a-InZnO (In:Zn = 1:5), Zn atom (with a share of the trapped electrons; neighbours O at 1.97, 1.98 and 2.09 Å; nearest metal Zn at 2.59 Å; 1.48 Å from the defect) at an O vacancy with one H 2.3 Å away (charge -1; as H on metal; the missing O was bonded to 1 In and 4 Zn; the metals nearest to the vacant site are Zn at 1.5 Å, Zn at 1.7 Å, Zn at 2.0 Å, Zn at 2.4 Å and In at 2.4 Å) by r²SCAN (remark: not checked against measurements; a learned potential made the glass; it may ionize in a larger cell; metals trap two of the electrons, and in HSE06 such forms are almost never as stable as charge +1; without the cell's charged background, about 0.2 eV higher per unit of positive charge; with the core hole its sign may differ) => Zn 1s XPS binding energy shift (initial-state approximation) referenced to the mean of all Zn sites in the defect-free film 1.02 eV, initial-state zinc 1s core-electron binding energy minus that of the same atom without the defect 0.76 eV
a-GaZnO (Ga:Zn = 1:2), Zn atom (bonded to 4 O; 3.72 Å from the defect) at interstitial H (charge -1; as H on metal; nearest metals Zn at 1.7 Å, Zn at 1.7 Å, Zn at 2.6 Å, Ga at 2.7 Å and Zn at 2.7 Å) by r²SCAN (remark: not checked against measurements; a learned potential made the glass; usually not the lowest form at this charge; without the cell's charged background, about 0.2 eV higher per unit of positive charge; with the core hole its sign may differ) => Zn 1s XPS binding energy shift (initial-state approximation) referenced to the mean of all Zn sites in the defect-free film -0.11 eV, initial-state zinc 1s core-electron binding energy minus that of the same atom without the defect -0.18 eV